First-principles data

| formula | system | theory | remark | Ru 3d5/2 chemical shift referenced to the substrate's own Ru 3d5/2 line [eV] |
|---|---|---|---|---|
| bare, unpassivated (110) RuAl | surface Ru atom (bonded to H, 6 Al and 4 Ru; level with the adsorbate-free surface's top heavy atom; one of 2 alike) beside reacted Pt(MeCp)Me3 (split into C8H12Pt (on Al and Ru), CH3 (on Al and Ru) and H (on Ru)), coverage 1.00 per nm² | PBEsol ΔSCF on r2SCAN+rVV10 geometries | its lab check passed, but had no case like this; other products may be lower | -0.12 |